Calculations on an N atom (bonded to 2 H and N, and to Si of the surface) of intact adsorbed N2H4 on pristine Si₀.₅Ge₀.₅(100) with buckled dimers in a p(2×2) arrangement (adsorbed at a surface density of 0.82 × 10¹⁴ per cm²) with r2SCAN+rVV10 (remark: one random arrangement of the alloy) yield a N-H bond distance of 1.02 Å, a length of the N–N bond of 1.46 Å, an adsorbate–substrate bond distance d(N–Si) of 1.94 Å and a height above the topmost non-hydrogen atom of the adsorbate-free surface of 1.1 Å. With r2SCAN+rVV10, we obtain for an N atom (in C5H16NSi2; bonded to H and 2 Si, and to Pt of the surface) of reacted SiMe3(NHSiMe3) (split into C5H16NSi2 (on Pt) and CH3 (on Pt)) on bare (111)-oriented platinum surface (adsorbed at a surface density of 0.94 × 10¹⁴ per cm²) (remark: other products may be lower) a N-H bond distance of 1.02 Å, a shortest N-Si bond distance of 1.81 Å, a maximum N–Si bond length of 1.83 Å, an adsorbate–substrate bond distance d(N–Pt) of 2.18 Å and a height above the topmost non-hydrogen atom of the adsorbate-free surface of 2.3 Å. Calculations on an N atom (in C7H14HfN3; bonded to H, N and Hf; accepting an H bond from O, donating an H bond to O) of the adsorbed product of the step O-Hf(C5H5)(NMe2)2* + N2H4 → O-Hf(C5H5)(NMe2)(NHNH2)* + HNMe2 (earlier: HfCp(NMe2)3 binds at O-H and loses NMe2 as HNMe2) on α-cristobalite SiO2(101) with 4.9 single silanols per nm² (coverage 0.61 per nm²) with r2SCAN+rVV10 (remark: the product may have lower forms) yield a N-H bond distance of 1.02 Å, a length of the N–N bond of 1.44 Å, a N-Hf bond distance of 2.07 Å, a H-bond distance as acceptor, measured to the H on the donor O of 1.69 Å, a H···O distance of the donated hydrogen bond of 2.15 Å and a height above the topmost non-hydrogen atom of the adsorbate-free surface of 1.2 Å. Calculations on an N atom (in C10H31N5Ta, which has no bond to the surface; bonded to H, 2 C and Ta; donating an H bond to O) of reacted Ta(NMe2)5 (turned into C10H31N5Ta (with H from the slab, with no bond to the surface)) on β-Si₃N₄(0001) slab terminated by 6.0 OH and 6.0 NH per square nanometer of surface (adsorbed at a surface density of 0.67 × 10¹⁴ per cm²) with r2SCAN+rVV10 (remark: the surface is metastable, as it has a lower form; other products may be lower) yield a N-H bond distance of 1.06 Å, a shortest N-C bond distance of 1.47 Å, a maximum N–C bond length of 1.48 Å, a N-Ta bond distance of 2.32 Å, a H···O distance of the donated hydrogen bond of 1.62 Å and a height above the topmost non-hydrogen atom of the adsorbate-free surface of 2.4 Å.